Simulation summary

r2SCAN + SOC predicts that Tl2BiF5 (space group Immm) has a valence spin splitting of 0.00 meV, a valence spin splitting coefficient α of 0.00 eV Å, a conduction spin splitting of 0.00 meV and a conduction spin splitting coefficient α of 0.00 eV Å.
r2SCAN + SOC gives KHfO(AsO4) (space group C2/c) a valence spin splitting of 0.00 meV, a valence spin splitting coefficient α of 0.00 eV Å, a conduction spin splitting of 0.00 meV and a conduction spin splitting coefficient α of 0.00 eV Å.
r2SCAN + SOC gives CsThBS4 (space group P21/m) a valence spin splitting of 0.00 meV, a valence spin splitting coefficient α of 0.00 eV Å, a conduction spin splitting of 0.00 meV and a conduction spin splitting coefficient α of 0.00 eV Å.
r2SCAN + SOC gives GaNbO4 (space group C2/m) a valence spin splitting of 0.00 meV, a valence spin splitting coefficient α of 0.00 eV Å, a conduction spin splitting of 0.00 meV and a conduction spin splitting coefficient α of 0.00 eV Å.
r2SCAN + SOC predicts that C10H10N2NaO4ReS2 (space group P-1) has a valence spin splitting of 0.00 meV, a valence spin splitting coefficient α of 0.00 eV Å, a conduction spin splitting of 0.00 meV and a conduction spin splitting coefficient α of 0.00 eV Å.
r2SCAN + SOC predicts that Cs2BaV2O7 (space group R-3m) has a valence spin splitting of 0.00 meV, a valence spin splitting coefficient α of 0.00 eV Å, a conduction spin splitting of 0.00 meV and a conduction spin splitting coefficient α of 0.00 eV Å.
r2SCAN + SOC predicts that MgO (space group P42/mnm) has a valence spin splitting of 0.00 meV, a valence spin splitting coefficient α of 0.00 eV Å, a conduction spin splitting of 0.00 meV and a conduction spin splitting coefficient α of 0.00 eV Å.
r2SCAN + SOC gives C18H14ClNO2 (space group P21) a valence spin splitting of 1 meV and a conduction spin splitting of 0.00 meV.
r2SCAN + SOC predicts that RbAuI2 (space group R-3m) has a valence spin splitting of 0.00 meV, a valence spin splitting coefficient α of 0.00 eV Å, a conduction spin splitting of 0.00 meV and a conduction spin splitting coefficient α of 0.00 eV Å.
r2SCAN + SOC gives S8O (space group Pca21) a valence spin splitting of 0.00 meV and a conduction spin splitting of 0.00 meV.
r2SCAN + SOC predicts that SrCu2SiS4 (space group I-42m) has a valence spin splitting of 0.00 meV and a conduction spin splitting of 0.00 meV.
r2SCAN + SOC gives RbHgRhF6 (space group P312) a valence spin splitting of 77 meV and a conduction spin splitting of 0.00 meV.
r2SCAN + SOC predicts that C7H7BF3KO (space group Pca21) has a valence spin splitting of 0.00 meV and a conduction spin splitting of 0.00 meV.
r2SCAN + SOC predicts that C18H24O2 (space group P-1) has a valence spin splitting of 0.00 meV, a valence spin splitting coefficient α of 0.00 eV Å, a conduction spin splitting of 0.00 meV and a conduction spin splitting coefficient α of 0.00 eV Å.
r2SCAN + SOC gives Li2Ca2US6 (space group C2/m) a valence spin splitting of 0.00 meV, a valence spin splitting coefficient α of 0.00 eV Å, a conduction spin splitting of 0.00 meV and a conduction spin splitting coefficient α of 0.00 eV Å.
r2SCAN + SOC gives YAlSe3 (space group Ama2) a valence spin splitting of 0.00 meV, a valence spin splitting coefficient α of 0.05 eV Å, a conduction spin splitting of 0.00 meV and a conduction spin splitting coefficient α of 0.07 eV Å.